DFT results

V5Mn2Ru [P4/mmm], (111) surface / r2SCAN / γ_surf: 2.8 J/m²
(10-11) Ge31NbTe8Se24 surface [R3m] / r2SCAN+rVV10 / γ_surf: 0.3 J/m²
AlZn2Cu3 [P-3m1] / r2SCAN / bulk modulus: 136 GPa
Pt3Ga5Ge [P3m1] / r2SCAN / formation enthalpy: -0.6 eV/atom
MgSiTe3 [R-3] / r2SCAN+rVV10 / mean atomic volume: 29 Å³ per atom
Pd21Ru3Y8 [Fm-3m] / r2SCAN (remark: the magnetic order is undecided) / maximum local magnetic moment: 0.50 μ_B / μ_0M_s: 0.00 T / absolute DOS spin polarization at E_F: 0.00 % / FM stabilisation energy against the most favourable competing order: -4 meV per magnetic atom
Li2CN2 [I4/mmm] / r2SCAN / shear elastic modulus: 15 GPa / Young's modulus: 42 GPa
Al16Nb8ThLa3 [I4/mmm] / r2SCAN / mean atomic volume: 19 Å³ per atom
GaMo6Si11 [P2_1/m] / r2SCAN / calculated energy band gap: 0.0 eV
NiV6Ge [Pm-3] / PBEsol / formation enthalpy: -0.2 eV/atom
Mg26O25 [P4/mmm] / r2SCAN / net spin moment: 0.0 μ_B/atom
Sc2PaCsAs2Te2 [R-3m] / r2SCAN (remark: the magnetic order is undecided) / net spin moment: 0.2 μ_B/atom
HfGe2 [Cmcm] / anisotropic Eliashberg theory in r2SCAN / superconducting transition temperature from anisotropic Eliashberg theory with the r2SCAN functional: 0.0 K [observed: superconducting temperature 2.2 K]
(111) ThOS surface [P2_13] / r2SCAN+rVV10 / γ_surf: 1.0 J/m²
(11-20) BSe surface [R3m] / r2SCAN+rVV10 / γ_surf: 1.2 J/m²
Ga2Zn3N4 [P6_3/mmc] / r2SCAN / electronic part of the relative permittivity at the r²SCAN level: 7.92
Zn18ScThLa16Si18 [P-6] / r2SCAN (remark: the magnetic order is undecided) / net spin moment: 0.0 μ_B/atom
(011) Pt8K2Ge surface [Amm2] / PBEsol / γ_surf: 1.2 J/m²
(NH4)2Mo7S14·2NH3 [Pm] / r2SCAN+rVV10 / calculated density: 3.57 g/cc / ΔE vs. competing phases: 24 meV/atom / cohesive energy: 4.17 eV/atom
BiY3S6 [C2/m] / r2SCAN+rVV10 / mean atomic volume: 26 Å³ per atom
pyrite-type OsTe2 / r2SCAN+rVV10 / bulk modulus: 145 GPa
ordered RuGe0.25Si0.75 [R3] / r2SCAN / shear elastic modulus: 107 GPa / Young's modulus: 275 GPa
B1 BeO / G0W0 with the Bethe-Salpeter equation (from r2SCAN) (remark: estimated for the indirect exciton, with the direct one at 11.36 eV) / calculated G0W0+BSE optical gap: 11.08 eV [observed: BeO (P63mc): band gap 10.59 eV (ground-state structure, not zinc-blende; at Γ)]
Ti3Ba4O10 [Cmce] / HSE06 / net spin moment: 0.0 μ_B/atom